{"formula": "clean alpha-phase Al2O3(0001) substrate after SiH2Cl2 adsorption", "case": "coverage 0.73 × 10¹⁴ cm⁻², molecular state", "xc": "r2SCAN+rVV10", "remark": "at best metastable, as a reacted form is lower in r2SCAN+rVV10", "net atoms-in-molecules (Bader) charge on the adsorbate [e]": -0.01, "vacuum level shift upon adsorption [eV]": -0.49}
{"formula": "CHCHCHCHCHO* on Ru(0001)", "xc": "rev-vdW-DF2", "net QTAIM charge on the adsorbate [e]": -0.95, "work function change upon adsorption at one adsorbate per 1.02 nm² [eV]": -0.67, "highest harmonic wavenumber of the adsorbate [cm^-1]": 3051}
{"formula": "SiMe2(NMe2)2 adsorbed on Co(0001), with a full layer of H in fcc hollows", "case": "coverage 1.19 per nm², intact", "xc": "r2SCAN+rVV10", "remark": "at best metastable, as a reacted form is lower in r2SCAN+rVV10", "net atoms-in-molecules (Bader) charge on the adsorbate [e]": 0.02, "ΔΦ_ads [eV]": -0.45, "modulus of the adsorbate's Hirshfeld-projected spin magnetic moment [μ_B]": 0.01}
{"formula": "MoO2Cl2 adsorbed on Si-terminated tetragonal MoSi2(112) precovered with 16.9 Si per nm²", "case": "1.24 nm² cell", "xc": "rev-vdW-DF2", "remark": "the surface itself rearranges; the layer rearranges into a lower form than its reference; the layer has a lower arrangement that the search missed", "net QTAIM charge on the adsorbate [e]": -1.29, "work-function difference between the surface with and without the adsorbate [eV]": 0.77, "highest harmonic wavenumber of the adsorbate [cm^-1]": 1000}
{"formula": "C2H4 adsorbate on a clean amorphous InGaZnO4 substrate", "case": "coverage 0.86 × 10¹⁴ cm⁻², molecular state", "xc": "r2SCAN+rVV10", "remark": "one small patch, and a learned potential made the glass; a bond of the surface opens", "net atoms-in-molecules (Bader) charge on the adsorbate [e]": 0.23, "vacuum level shift upon adsorption [eV]": -0.21}
{"formula": "surface-bound PF on silicon-terminated NiSi2(111)", "xc": "rev-vdW-DF2", "net QTAIM charge on the adsorbate [e]": -0.48, "work function change upon adsorption at one adsorbate per 1.15 nm² [eV]": 0.14, "highest harmonic wavenumber of the adsorbate [cm^-1]": 728}
{"formula": "bis(bis(trimethylsilyl)amido)germanium adsorbed on α-cristobalite SiO2(101) with 4.9 single silanols per nm²", "case": "coverage 0.61 per nm², intact", "xc": "r2SCAN+rVV10", "net atoms-in-molecules (Bader) charge on the adsorbate [e]": 0.08, "vacuum level shift upon adsorption [eV]": -0.33}
{"formula": "SiH3SiH2 adsorbed on Rh(211)", "xc": "rev-vdW-DF2", "remark": "some starts fell apart, so it may be short-lived", "net QTAIM charge on the adsorbate [e]": 0.67, "work function change upon adsorption at one adsorbate per 1.07 nm² [eV]": -0.26, "highest harmonic wavenumber of the adsorbate [cm^-1]": 2172}
{"formula": "CH2CH(O)CHCH adsorbed on Ir(111)", "xc": "rev-vdW-DF2", "net QTAIM charge on the adsorbate [e]": -0.68, "work function change upon adsorption at one adsorbate per 1.03 nm² [eV]": -0.66, "highest harmonic wavenumber of the adsorbate [cm^-1]": 2995}
{"formula": "atomic Cl adsorbed on Si(100)-(2×1), with one Cl on each dimer atom", "case": "surface concentration 0.85E14 cm-2", "xc": "r2SCAN+rVV10", "remark": "a bond of the surface opens; some Bader basins are ill defined", "net atoms-in-molecules (Bader) charge on the adsorbate [e]": -0.77}
{"formula": "RuO4 on the bare Ta-terminated θ-TaN(0001) surface", "case": "coverage 1.12 × 10¹⁴ cm⁻², molecular state", "xc": "r2SCAN+rVV10", "remark": "partly dissociated, with a bond stretched by over 18%; the surface is metastable, as it has a lower form; at best metastable, as a reacted form is lower in r2SCAN+rVV10", "net atoms-in-molecules (Bader) charge on the adsorbate [e]": -3.01, "ΔΦ_ads [eV]": -0.09}
{"formula": "AlEt3 adsorbed on bare monoclinic ZrO2(-111)", "case": "coverage 0.75 × 10¹⁴ cm⁻², molecular state", "xc": "r2SCAN+rVV10", "net atoms-in-molecules (Bader) charge on the adsorbate [e]": 0.11, "vacuum level shift upon adsorption [eV]": 0.01}
{"formula": "SiH3SiH2 on O-precovered Mo(110) (8.0 O/nm²)", "case": "1.12 nm² surface supercell", "xc": "rev-vdW-DF2", "remark": "the layer rearranges into a higher form than its reference, and a lower one may exist; an adsorbate has partly split", "net QTAIM charge on the adsorbate [e]": -0.53, "work-function difference between the surface with and without the adsorbate [eV]": -0.14, "highest harmonic wavenumber of the adsorbate [cm^-1]": 2139}
{"formula": "BCl3/TiN(100), clean surface", "case": "coverage 0.86 × 10¹⁴ cm⁻², molecular state", "xc": "r2SCAN+rVV10", "net atoms-in-molecules (Bader) charge on the adsorbate [e]": -0.05, "ΔΦ_ads [eV]": 0.85}
{"formula": "butanal adsorbed on β-Si3N4(0001) with 6.0 NH2 and 6.0 NH per nm²", "case": "coverage 0.67 × 10¹⁴ cm⁻², molecular state", "xc": "r2SCAN+rVV10", "remark": "at best metastable, as a reacted form is lower in r2SCAN+rVV10", "net atoms-in-molecules (Bader) charge on the adsorbate [e]": -0.01, "vacuum level shift upon adsorption [eV]": 0.07}
{"formula": "Al(CH3CH(CH2)CH3)(CH3CH(CH3)O) adsorbed on Al-terminated Al3Ti(110)", "xc": "rev-vdW-DF2", "net QTAIM charge on the adsorbate [e]": -0.51, "work function change upon adsorption at one adsorbate per 1.4 nm² [eV]": -0.45, "highest harmonic wavenumber of the adsorbate [cm^-1]": 3022}
{"formula": "Al(NMe2)3 adsorbed on fluorinated monoclinic HfO2(-111), with 18.3 F per nm²", "case": "coverage 0.76 × 10¹⁴ cm⁻², molecular state", "xc": "r2SCAN+rVV10", "remark": "the surface is metastable, as it has a lower form; a bond of the surface opens", "net atoms-in-molecules (Bader) charge on the adsorbate [e]": 0.32, "vacuum level shift upon adsorption [eV]": -0.28}
{"formula": "CO adsorbed on 4H-SiC(0001), with one OH on each top Si atom", "case": "coverage 1.02 per nm², intact", "xc": "r2SCAN+rVV10", "remark": "an idealized termination", "net atoms-in-molecules (Bader) charge on the adsorbate [e]": 0.00, "vacuum level shift upon adsorption [eV]": -0.01}
{"formula": "W(C2H5)* on W(110)", "xc": "rev-vdW-DF2", "net QTAIM charge on the adsorbate [e]": -0.22, "work function change upon adsorption at one adsorbate per 1.14 nm² [eV]": -0.85, "highest harmonic wavenumber of the adsorbate [cm^-1]": 3015}
{"formula": "CH adsorbed on Al-terminated γ-TiAl(110)", "xc": "rev-vdW-DF2", "net QTAIM charge on the adsorbate [e]": -1.84, "work function change upon adsorption at one adsorbate per 1.37 nm² [eV]": -0.11, "highest harmonic wavenumber of the adsorbate [cm^-1]": 2930}
{"formula": "O3 adsorption on clean Ia-3 In2O3(111)", "case": "coverage 0.56 × 10¹⁴ cm⁻², molecular state", "xc": "r2SCAN+rVV10", "remark": "the program warned about an electronic state; at best metastable, as a reacted form is lower in r2SCAN+rVV10", "net atoms-in-molecules (Bader) charge on the adsorbate [e]": -0.77, "vacuum level shift upon adsorption [eV]": 0.11, "modulus of the adsorbate's Hirshfeld-projected spin magnetic moment [μ_B]": 0.94}
{"formula": "CH4(ads) on surface-fluorinated wurtzite-structure ZnO(10-10) with 11.9 F per 100 Å²", "case": "coverage 0.75 × 10¹⁴ cm⁻², molecular state", "xc": "r2SCAN+rVV10", "remark": "the surface is metastable, as it has a lower form", "net atoms-in-molecules (Bader) charge on the adsorbate [e]": 0.02, "vacuum level shift upon adsorption [eV]": -0.09}
{"formula": "SiH4/GaP(110), clean surface", "case": "coverage 0.80 × 10¹⁴ cm⁻², molecular state", "xc": "r2SCAN+rVV10", "net atoms-in-molecules (Bader) charge on the adsorbate [e]": 0.02, "vacuum level shift upon adsorption [eV]": -0.31}
{"formula": "CH3CCH2/C54-TiSi2(111) (Si-terminated)", "xc": "rev-vdW-DF2", "net QTAIM charge on the adsorbate [e]": -1.39, "work function change upon adsorption at one adsorbate per 1.36 nm² [eV]": -0.25, "highest harmonic wavenumber of the adsorbate [cm^-1]": 2989}
{"formula": "SiH4 adsorbed on Ge(111), with one Cl on each top Ge atom", "case": "coverage 0.80 per nm², intact", "xc": "r2SCAN+rVV10", "net atoms-in-molecules (Bader) charge on the adsorbate [e]": 0.01, "vacuum level shift upon adsorption [eV]": 0.00}
{"formula": "Mo(C6H6)2 adsorbed on bare RuO2(110)", "case": "coverage 0.85 per nm², intact", "xc": "r2SCAN+rVV10", "remark": "partly dissociated, with a bond stretched by over 18%; the slab's magnetism is unchecked; the slab's magnetism is probably much exaggerated; at best metastable, as a reacted form is lower in r2SCAN+rVV10", "net atoms-in-molecules (Bader) charge on the adsorbate [e]": 1.59, "ΔΦ_ads [eV]": -2.12, "modulus of the adsorbate's Hirshfeld-projected spin magnetic moment [μ_B]": 1.01}
{"formula": "AlH(Me-amd) on Al/Co-terminated CoAl(110)", "case": "Me-amd: N,N'-dimethylacetamidinate", "xc": "rev-vdW-DF2", "net QTAIM charge on the adsorbate [e]": 0.75, "work function change upon adsorption at one adsorbate per 0.91 nm² [eV]": -1.65, "highest harmonic wavenumber of the adsorbate [cm^-1]": 3057}
{"formula": "O3 adsorbed on hydroxylated anatase TiO2(001), with 4.7 terminal OH per nm²", "case": "coverage 0.78 per nm², intact", "xc": "r2SCAN+rVV10", "remark": "the real surface's reconstruction is left out", "net atoms-in-molecules (Bader) charge on the adsorbate [e]": -0.03, "vacuum level shift upon adsorption [eV]": -0.21}
{"formula": "Ru(CH2C(CH)CH2) adsorbed on Al-terminated RuAl(100) precovered with 1.9 tmm per nm²", "case": "1.07 nm² cell, tmm: trimethylenemethane", "xc": "rev-vdW-DF2", "net QTAIM charge on the adsorbate [e]": -2.83, "work-function difference between the surface with and without the adsorbate [eV]": 0.31, "highest harmonic wavenumber of the adsorbate [cm^-1]": 3046}
{"formula": "CF3COOH adsorbed on bare CoSi2(111), ending in a Si-Co-Si trilayer", "case": "coverage 0.91 per nm², intact", "xc": "r2SCAN+rVV10", "remark": "distant slab atoms move, so it may depend on the cell's size; at best metastable, as a reacted form is lower in r2SCAN+rVV10", "net atoms-in-molecules (Bader) charge on the adsorbate [e]": -1.60, "ΔΦ_ads [eV]": -0.28}
{"formula": "CH2F2(ads) on Si0.5Ge0.5(100)-(2×1)-H, with two H per dimer, one on each atom", "case": "coverage 0.82 × 10¹⁴ cm⁻², molecular state", "xc": "r2SCAN+rVV10", "remark": "one random arrangement of the alloy", "net atoms-in-molecules (Bader) charge on the adsorbate [e]": -0.03, "vacuum level shift upon adsorption [eV]": -0.19}
{"formula": "atomic O adsorbed on Si-terminated MnP-type RhSi(011) (axes b < a < c)", "xc": "rev-vdW-DF2", "net QTAIM charge on the adsorbate [e]": -1.29, "work function change upon adsorption at one adsorbate per 1.58 nm² [eV]": 0.26, "highest harmonic wavenumber of the adsorbate [cm^-1]": 756}